DFT results

| compound | case | theory | remark | length of the shortest molybdenum–molybdenum bond [Å] | longest Mo–Mo bond length [Å] | surface–adsorbate Mo–O bond length [Å] |
|---|---|---|---|---|---|---|
| adsorbate-free Mo(110) | surface Mo atom (bonded to 10 Mo, and to O of the adsorbate; 0.1 Å above the adsorbate-free surface's top heavy atom; one of 2 alike) beside intact adsorbed tricarbonyl(2,3-dimethylbutadiene)ruthenium, areal coverage of 0.89 per square nanometer | r2SCAN+rVV10 | at best metastable, as a reacted form is lower | 2.66 | 3.23 | 2.29 |